When a neutral Cl vacancy in CuH3NCl [I213] (48-atom cell, from the pure elements) is calculated with r²SCAN+D3(BJ)-ATM, the energy of formation is 4.26 eV.
When a neutral Hf vacancy in ordered Hf0.5Ti0.5Te2 [P-3m1] (36-atom cell, from the pure elements) is calculated with rev-vdW-DF2, the energy of formation is 4.30 eV.